Calculated properties

Formula & Case & Theory & Remark & Result \\
\hline
Li-Nb co-doped wurtzite GaN with 8.33% Li and 8.33% Nb on the cation sites & no applied stress, one SQS realization with cell contents Ga40Li4Nb4N48 & r2SCAN+rVV10 & not checked against measurements & lattice constant a 3.218 Å; lattice constant c 5.165 Å \\
bare W(110) surface & full inhibitor layer of benzotriazole (bound by benzotriazole → C6H5N3*), lateral cell area 1.48 nm², 2.0 molecules per square nanometre & r2SCAN+rVV10 & sensitive to the site & mean length of the C-W bonds to the surface 2.44 Å; mean length of the N-W bonds to the surface 2.15 Å; mean Bader charge of a molecule's largest adsorbed fragment -2.59 e; change in the cell's dipole moment from the uninhibited surface (positive if its positive end points outward) 1.06 e Å \\
reaction chain-C6* → 2 CCC* on Ru/Si-terminated CsCl-type RuSi(110) & chain-C6: a chain of bare carbon atoms & harmonic transition-state theory on r2SCAN+rVV10//rev-vdW-DF2 & the same calculation in rev-vdW-DF2 missed its lab check on barriers & log10 of the forward rate constant in s⁻¹ (200 °C) -2.7; log10 of the forward rate constant in s⁻¹ (300 °C) 0.0; log10 of the forward rate constant in s⁻¹ (400 °C) 1.9; log10 of the backward rate constant in s⁻¹ (300 °C, per site at unit coverages) 4.8 \\
gaseous OsF & name: osmium monofluoride & ωB97M-V without VV10//ωB97X-D3(BJ) & not checked against measurements & mean static electronic polarizability 7.50 Å³ \\
CH2NC(CH3)NC* + O* → CHNC(CH3)NC* + OH* on Ni(111) & - & r2SCAN+rVV10//rev-vdW-DF2 & not checked against measurements & reaction energy (each species adsorbed separately) -0.20 eV \\
cubic GaAs & Ga on the As site, charge +1, spin 3/2, about Td symmetry, nucleus: As with 4 Ga at 2.44 to 2.47 Å, 4.03 Å from the atom with the most spin, mean of 12 alike & HSE06 & the ground state is unsure & quadrupole coupling eQVzz/h of ⁷⁵As 19.5 MHz; field-gradient asymmetry η 0.21; net spin on the atom (in its Voronoi cell) 0.058 electrons; net s spin on the atom (in its PAW sphere) 0.002 electrons; net p spin on the atom (in its PAW sphere) 0.032 electrons; net d spin on the atom (in its PAW sphere) 0.001 electrons \\
hydroxylated m-ZrO2(-111) with 4.5 × 10¹⁴ bridging OH/cm² & reaction C4H9O2* + H2O → C4H10O2 + OH* at a full inhibitor layer of butanal (bound by butanal + H* → C4H9O*; 3.0 per nm²), 1.33 nm² supercell & r2SCAN+rVV10 & - & H-O distance at the transition state (a bond that the reaction forms) 1.04 Å; O-Zr distance at the transition state (a bond that the reaction forms) 2.32 Å; O-H distance at the transition state (a bond that the reaction breaks) 1.42 Å; O-Zr distance at the transition state (a bond that the reaction breaks, shorter of two) 2.43 Å; O-Zr distance at the transition state (a bond that the reaction breaks, longer of two) 2.77 Å; lower bound on the transition state's imaginary frequency 50 cm-1 \\
pseudomorphic W on Os(0001) & - & rev-vdW-DF2 & the same calculation in r2SCAN+rVV10 missed its lab check on wetting & energy per atom to add monolayer 1 from the unstrained bulk metal (negative if it wets) 0.19 eV; energy per atom to add monolayer 2 from the unstrained bulk metal 0.34 eV; energy per atom to add monolayer 3 from the unstrained bulk metal 0.44 eV; change in surface energy from the first monolayer, against the bulk metal 0.46 J/m²; binding energy per atom of the first monolayer against free atoms (positive if bound) 8.54 eV; energy per atom to bury the first monolayer under the substrate's top layer -0.23 eV \\
gaseous dmamp⁺ & singlet, rearranged, cation of: 1-dimethylamino-2-methyl-2-propoxyl radical & ωB97X-D3(BJ) & - & zero-point energy 5.487 eV \\
reaction BH2F(g) + e⁻ → BH2⁺(g) + F⁻(g) + e⁻ & - & ωB97M-V//ωB97X-D3(BJ) & not checked against measurements & thermochemical threshold energy at 0 K 12.14 eV \\
amorphous In-Zn-O with In:Zn = 5:1 & O atom (bonded to 3 In; 3.51 Å from the defect) at an O vacancy (charge +2; the missing O was bonded to 4 In; nearest metals In at 2.3 Å, In at 2.5 Å, In at 2.6 Å, In at 2.7 Å and Zn at 3.2 Å) & HSE06 on r2SCAN geometries & such values missed their lab check; a learned potential made the glass & quadrupole coupling C_Q of ¹⁷O 6.37 MHz \\
the reaction Mo(acac)3(g) + 9 H2O(g) → Mo(s) + 15 CO(g) + 39/2 H2(g) & acac: acetylacetonate & ωB97M(2) with measured sublimation enthalpies & the same calculation in ωB97M-V missed its lab check & reaction enthalpy at 298 K 17.99 eV \\
the aqueous conversion of [Te(OH)3(H2O)2]⁺ (distorted square pyramidal, singlet) to [Te(OH)3(H2O)3]⁺ (octahedral, singlet) & balanced by liquid water & ωB97M-V/SMD//B3LYP-D4 with no outer waters & not checked against measurements & standard Gibbs energy change at 25 °C 5.6 kJ/mol \\
pristine Co(0001) & Cl atom (in ClSi; bonded to Si) of reacted Si2Cl6 (split into Cl3Si2 (on Co) and 3 × Cl (on Co)), adsorbed at an areal density of 1.19/nm² & r2SCAN ΔSCF on r2SCAN+rVV10 geometries & its lab check passed, but had no case like this; other products may be lower & core-level Cl 2p3/2 binding energy (from the Fermi level, calibrated to one measured line) 199.15 eV \\
amorphous Al2O3 with 7.2 OH/nm² & MoO2Cl2 adsorbed on a full inhibitor layer of iodoethane (bound by EtI + H* → C2H5* + HI; 4.5 per nm²), 1.11 nm² supercell & HSE06-D3(BJ)//r2SCAN+rVV10 & not checked against measurements; one patch of a glass that a learned potential made; the slab has a lower form & molecular adsorption energy (negative if bound) -1.06 eV \\
OH adsorbed on amorphous HfO2 with 6.7 F per nm² & coverage 0.84 per nm², intact & r2SCAN+rVV10 & one small patch, and a learned potential made the glass; the surface is metastable, as it has a lower form; a bond of the surface opens & shortest bond from adsorbate O to surface Hf 2.15 Å; largest change in O-H bond length on adsorption -0.012 Å \\
Ce:Hf0.5Zr0.5O2 in the antipolar Pbca phase, 37.5 cation% Ce & no applied stress, one SQS realization with cell contents Ce12Hf10Zr10O64 & GGA-PBEsol & not checked against measurements & calculated band gap (counting any defect levels) 1.92 eV \\
InGaZnO4 (amorphous, quench rate = 270 K/ps) & In atom (bonded to 5 O; to 6 O without the defect; 2.82 Å from the defect) at an O vacancy (charge +2; the missing O was bonded to 2 In and 1 Ga; nearest metals Ga at 2.1 Å, In at 2.4 Å, In at 2.8 Å, Ga at 3.5 Å and In at 3.8 Å) & HSE06 on r2SCAN geometries & such values missed their lab check, which had only other elements; a learned potential made the glass; includes a lasting rearrangement of the glass & quadrupole coupling C_Q of ¹¹⁵In -190 MHz \\
gaseous SiMeCl2 & name: dichloro(methyl)silicon & ωB97X-D3(BJ) & - & zero-point energy 1.100 eV; lowest harmonic wavenumber 160 cm-1; highest harmonic wavenumber 3168 cm-1 \\
bare Ru(0001) & reaction Hf(NMe2)4 → Hf(NMe2)3* + NMe2* (Hf(NMe2)4 = tetrakis(dimethylamido)hafnium) at a full inhibitor layer of butanal (bound by butanal → C4H7O* + ½ H2; 3.8 per nm²), 1.57 nm² cell, gas at 10 Pa & transition-state theory on r2SCAN+rVV10 & not checked against measurements; the inhibitors move aside, over an unknown barrier; the product can fall back, so it assumes a further step that takes 1 s; with estimated vibrations & log10 of the net rate per site in s⁻¹, ignoring competing reactions (150 °C) -30.6; log10 of the net rate per site in s⁻¹, ignoring competing reactions (250 °C) -28.6; log10 of the net rate per site in s⁻¹, ignoring competing reactions (350 °C) -27.2 \\
wurtzite GaN & Cd replacing Ga neighboring a vacancy on the N sublattice, spin state with total moment 0 μB for defect charge +2 and 1 μB for defect charge +1 & HISS & one charge is never the lowest (negative U) & mass-weighted displacement ΔQ between the charge states (+2/+1) 4.55 amu^½ Å; largest displacement of an atom between the charge states (+2/+1) 0.30 Å \\
gas-phase dissociative ionization e⁻ + AlH(NHtBu) → Al(NHtBu) + H⁺ + 2 e⁻ & - & r2SCAN-D4//ωB97X-D3(BJ) & not checked against measurements & thermochemical threshold energy at 0 K 15.62 eV \\
dissociation of SiCl3I* into SiCl3* and I* on Si-terminated hexagonal MoSi2(10-11) & - & r2SCAN+rVV10//rev-vdW-DF2 & the same calculation in rev-vdW-DF2 missed its lab check & activation barrier from the adsorbed reactant 0.42 eV; energy of the transition state relative to the gas-phase reactant -0.13 eV \\
amorphous SiO2 with 4.1 OH/nm² & reaction O-H* + Ru(acac)2(CO)2 → O-Ru(acac)(CO)2* + Hacac (Ru(acac)2(CO)2 = bis(acetylacetonato)dicarbonylruthenium) at a full inhibitor layer of bis(dimethylamino)dimethylsilane (bound by SiMe2(NMe2)2 + H* → SiC4H12N* + C2H7N; 2.1 per nm²), 1.45 nm² supercell & rev-vdW-DF2//r2SCAN+rVV10 & not checked against measurements; a structure isn't fully relaxed; one patch of a glass that a learned potential made; the slab has a lower form; the top may be a constrained point on the way into the layer & transition-state energy (relative to the separated reactants) 1.89 eV; shift of the transition-state energy by the inhibitor (inhibited less uninhibited surface, each at its best site) 2.03 eV \\
gas-phase protolysis Ir(C2H4)2Cp + CH3OH → Ir(C2H4)2(CH3O) + CpH & - & PW6B95-D3(BJ)//ωB97X-D3(BJ) & the same calculation in ωB97M-V missed its lab check on transition metals' reaction enthalpies & reaction enthalpy at 298 K 193.2 kJ/mol \\
amorphous Si3N4 with 4.3 NH2 and 4.3 NH per nm² & reaction [C5H9O2]* + MoCl5 → Cl* + [C5H9O2]MoCl4 at a full inhibitor layer of pivalic acid (bound by tBuCOOH + NH2* → C5H9O2* + NH3; 3.4 per nm²), 1.16 nm² cell & r2SCAN+rVV10 & not checked against measurements; from a constrained structure, not a true saddle; its edge-sharing tetrahedra may be unusually reactive; one patch of a glass that a learned potential made; the slab has a lower form & transition-state energy (relative to the separated reactants) 5.05 eV; activation barrier (from the adsorbed state) 5.58 eV \\
Si(110) covered with hydrogen except at the reacting site & band of the scissor of PH2 bonded to Si (one mode per cell) at the reacting site after the step PH3(g) → PH2* + H* (at two bonded surface atoms (bare Si and bare Si)), cell area 1.3 nm² & GGA-PBEsol & not checked against measurements; the product may have lower forms; rough, from few k-points & infrared intensity (per cell, summed over both in-plane directions) 5.7 km/mol \\
the aqueous cleavage of the Zr-O bond of Zr(OH)3-OSi(OH)3 (a cluster model of a silicate of Zr) by HCl & 3 further explicit waters, etchant at 1 mol/L, its parts already together, a path on which the metal first binds the new group & ωB97M-V/SMD//B3LYP-D4 & this method missed its lab check; includes the metal's uptake of water; the metal may hold too few waters; forms with a further bridge, which can be much lower, were left out & electronic energy of the reactant complex relative to the separated reactants -151.9 kJ/mol; electronic energy of the first transition state relative to the separated reactants (Zr-Cl forms) -117.1 kJ/mol; electronic energy of the first intermediate relative to the separated reactants (with the bond whole and a new group other than water on the metal) -153.1 kJ/mol; electronic energy of the second transition state relative to the separated reactants (H transfer) -105.0 kJ/mol; electronic energy of the second intermediate relative to the separated reactants (with the bond whole and a new group other than water on the metal) -119.5 kJ/mol; electronic energy of the product complex relative to the separated reactants -124.9 kJ/mol \\
gaseous TaH3Cp2 & 10 Pa diluted in 100 Pa N2 & unimolecular rate theory on ωB97M-V//PBE0-D3(BJ) & this method missed its lab check on main-group rates; the fastest channel needs a change of spin, so may be far slower & log10 of an upper bound on the total one-step unimolecular decomposition rate in s⁻¹ (100 °C) 0.4; log10 of an upper bound on the total one-step unimolecular decomposition rate in s⁻¹ (200 °C) 4.0; log10 of an upper bound on the total one-step unimolecular decomposition rate in s⁻¹ (300 °C) 5.8; log10 of an upper bound on the total one-step unimolecular decomposition rate in s⁻¹ (400 °C) 6.4; temperature at which an upper bound on the total one-step unimolecular decomposition rate reaches 0.01 s⁻¹ 55 °C \\
Si-H bond cleavage in SiH(GeH3)2-H (SiGe cluster model) by aqueous HF & 3 additional explicit water molecules, 1 M etchant, associative mechanism & LC-ωPBE-D3(BJ)/SMD//B3LYP-D4 & this method missed its lab check & Gibbs energy barrier at 25 °C (largest rise from the reactants or any minimum reached first) 88.7 kJ/mol; log10 of the Eyring rate per bond in s⁻¹ (25 °C, 1 mol/L of etchant) -2.8 \\
gas-phase dissociation BCl2(OMe) → BCl2 + OCH3 & - & r2SCAN-D4//ωB97X-D3(BJ) & not checked against measurements & bond dissociation energy at 0 K 5.44 eV \\
product complex of the gas-phase protolysis IrCp(CO)2 + CH3OH → Ir(CH3O)(CO)2 + CpH & spin-zero state & ωB97X-D3(BJ) & - & H-C distance (bond that the reaction forms) 1.10 Å; H-C Mayer bond order (bond that the reaction forms) 0.92 \\